We ran DFT (LDA) on a (110) slab of tetragonal Sc$_5$GeTe$_4$ in I4/m (12.9 Å film) (remark: doubtful: it includes the strain energy of another functional's geometry) and found that its surface energy is 0.71 J/m². We ran CHGNet 0.3.0 (machine-learned potential) on the (001) surface of RhCo3Ni2Al6 in C2/m (18.3 Å film) and found that its surface energy is 1.15 J/m². We ran PET-OMat-S (machine-learned potential) on a (010) slab of orthorhombic SrRh$_2$Ga$_2$ in Fddd (10.5 Å film) and found that its surface energy is 1.14 J/m². When a (001) slab of tetragonal UMn$_4$P$_2$ in P4$_2$/mnm (8.9 Å film) is calculated with MACE-MPA-0 (machine-learned potential), the surface energy is 2.07 J/m². When the (101) surface of V5MoMn4 in P4/mmm (11.3 Å film) is calculated with DFT (r2SCAN), the surface energy is 3.55 J/m². We ran DFT (r2SCAN) on the (110) surface of Nb3Au in P4/mmm (7.1 Å film) and found that its surface energy is 2.03 J/m². We ran DFT (r2SCAN) on a (110) slab of tetragonal IrNiO$_4$ in I4$_1$md (4.4 Å film) (remark: doubtful: the cell isn't fully relaxed) and found that its surface energy is 1.70 J/m². When a (111) slab of cubic WO$_2$ in Fm$\bar{3}$m (14.1 Å film) is calculated with optB86b-vdW (remark: doubtful: it includes the strain energy of another functional's geometry), the surface energy is 1.30 J/m². Measurements on Cr (Im-3m) find a mean surface energy of 2.3 J/m² (at the melting point). We ran DFT (r2SCAN) on a (311) slab of bcc Cr (6.4 Å film) and found that its surface energy is 3.98 J/m². When the (001) surface of SrSeO4 in Cmcm (11.3 Å film) is calculated with DFT (r2SCAN), the surface energy is 0.36 J/m². When a (100) slab of tetragonal CaRh$_2$Al$_2$ in P4/mbm (3.7 Å film) is calculated with r²SCAN+rVV10 (remark: doubtful: it includes the strain energy of another functional's geometry), the surface energy is 2.14 J/m². We ran hybrid DFT (HSE06) on a (110) slab of tetragonal MgZnSe$_2$ in I$\bar{4}$2d (6.2 Å film) and found that its surface energy is 0.45 J/m². We ran HSEsol on a (001) slab of tetragonal Y$_5$GeTe$_4$ in I4/m (6.0 Å film) (remark: doubtful: it includes the strain energy of another functional's geometry) and found that its surface energy is 0.54 J/m². When a (110) slab of monoclinic Lu$_2$Ge$_2$O$_7$ in C2/m (5.4 Å film) is calculated with vdW-DF2 (remark: doubtful: it includes the strain energy of another functional's geometry), the surface energy is 1.07 J/m². We ran hybrid DFT (HSE06) on a (110) slab of tetragonal Sc$_2$Zr$_2$Ag in I4/mmm (9.0 Å film) (remark: doubtful: it includes the strain energy of another functional's geometry) and found that its surface energy is 1.25 J/m². We ran r²SCAN+rVV10 on a (110) slab of tetragonal Hf$_3$Au$_5$ in P4/mmm (9.9 Å film) (remark: doubtful: it includes the strain energy of another functional's geometry) and found that its surface energy is 1.61 J/m².